Computed values

1. MgGa$_2$ (Pbam, No. 55), r2SCAN structure, axes c < a < b: r2SCAN with spin–orbit coupling ballistic conductance per unit area across the (001) plane 0.520 ×10¹⁵ S/m², ballistic conductance per unit area across the (100) plane 0.388 ×10¹⁵ S/m², ballistic conductance per unit area across the (010) plane 0.266 ×10¹⁵ S/m², ballistic conductance per unit area across the (110) plane 0.379 ×10¹⁵ S/m², ballistic conductance per unit area across the (101) plane 0.500 ×10¹⁵ S/m², ballistic conductance per unit area across the (011) plane 0.515 ×10¹⁵ S/m²
2. Ta$_2$Be (I4/mcm, No. 140): LAK (remark: not checked against measurements) ballistic conductance per unit area across the (001) plane 0.641 ×10¹⁵ S/m², ballistic conductance per unit area across the (100) plane 0.505 ×10¹⁵ S/m², ballistic conductance per unit area across the (110) plane 0.518 ×10¹⁵ S/m², ballistic conductance per unit area across the (101) plane 0.618 ×10¹⁵ S/m², ballistic conductance per unit area across the (111) plane 0.600 ×10¹⁵ S/m², ballistic conductance per area, mean over all planes 0.574 ×10¹⁵ S/m²
3. SrPdTl$_2$ (Cmcm, No. 63), r2SCAN structure, axes a < c < b: hybrid DFT (HSE06) ballistic conductance per unit area across the (111) plane 0.499 ×10¹⁵ S/m²
4. BaIrIn$_2$ (Cmcm, No. 63), r2SCAN structure, axes a < c < b: DFT (PBEsol) ballistic conductance per unit area across the (111) plane 0.405 ×10¹⁵ S/m²
5. RhSn (P2$_1$3, No. 198), r2SCAN structure: LAK ballistic conductance per unit area across the (001) plane 0.150 ×10¹⁵ S/m², ballistic conductance per unit area across the (110) plane 0.152 ×10¹⁵ S/m², ballistic conductance per unit area across the (111) plane 0.153 ×10¹⁵ S/m²
6. Pt2CuAl (P4/mmm), r2SCAN structure: DFT (r2SCAN) ballistic conductance per unit area across the (001) plane 0.430 ×10¹⁵ S/m², ballistic conductance per unit area across the (100) plane 0.339 ×10¹⁵ S/m², ballistic conductance per unit area across the (110) plane 0.331 ×10¹⁵ S/m², ballistic conductance per unit area across the (101) plane 0.405 ×10¹⁵ S/m², ballistic conductance per unit area across the (111) plane 0.382 ×10¹⁵ S/m²
7. Sc$_2$Os$_5$B$_4$ (Pbam, No. 55), r2SCAN structure, axes c < a < b: DFT (PBEsol) ballistic conductance per unit area across the (001) plane 0.164 ×10¹⁵ S/m², ballistic conductance per unit area across the (100) plane 0.124 ×10¹⁵ S/m², ballistic conductance per unit area across the (010) plane 0.199 ×10¹⁵ S/m², ballistic conductance per unit area across the (110) plane 0.162 ×10¹⁵ S/m², ballistic conductance per unit area across the (101) plane 0.160 ×10¹⁵ S/m², ballistic conductance per unit area across the (011) plane 0.170 ×10¹⁵ S/m²
8. Mg$_2$Tl (P$\bar{6}$2m, No. 189), r2SCAN structure: r2SCAN with spin–orbit coupling ballistic conductance per unit area across the (0001) plane 0.522 ×10¹⁵ S/m², ballistic conductance per unit area across the (10$\bar{1}$0) plane 0.373 ×10¹⁵ S/m², ballistic conductance per unit area across the (11$\bar{2}$0) plane 0.364 ×10¹⁵ S/m², ballistic conductance per unit area across the (10$\bar{1}$1) plane 0.525 ×10¹⁵ S/m²